## ZrSSe [C2/m]
GFN1-xTB (tight binding) results
remark: doubtful: it relaxed to a cell whose proportions differ from the given one's by over 8%; without LO-TO splitting
highest-frequency Γ mode without LO–TO splitting: 275 cm^-1

## TaW2 [Fmmm], +1.5% biaxial strain in the (001) plane
r2SCAN meta-GGA results
remark: without LO-TO splitting
highest-frequency Γ mode without LO–TO splitting: 194 cm^-1

## Ba2ZrNbO6 [P4/mmm]
MACE-MPA-0 (machine-learned potential) results
remark: without LO-TO splitting
highest-frequency Γ mode without LO–TO splitting: 586 cm^-1

## NiAs-type manganese(II) selenide, -1% biaxial strain in the (0001) plane
DFT-LDA results
remark: without LO-TO splitting
highest-frequency Γ mode without LO–TO splitting: 201 cm^-1

## NaGa4 [I4/mmm], -2.4% biaxial strain in the (001) plane
MACE-MPA-0 (machine-learned potential) results
remark: without LO-TO splitting
highest-frequency Γ mode without LO–TO splitting: 222 cm^-1

## TaVSe5 [Pm]
PET-OMAD-S (machine-learned potential) results
remark: doubtful: it relaxed to a cell whose proportions differ from the given one's by over 8%; without LO-TO splitting
highest-frequency Γ mode without LO–TO splitting: 431 cm^-1

## WMoO6 [Cmm2]
GGA-PBE results
remark: without LO-TO splitting
highest-frequency Γ mode without LO–TO splitting: 992 cm^-1

## Ti2SiO2 [I-4m2]
DFT-LDA results
remark: without LO-TO splitting
highest-frequency Γ mode without LO–TO splitting: 694 cm^-1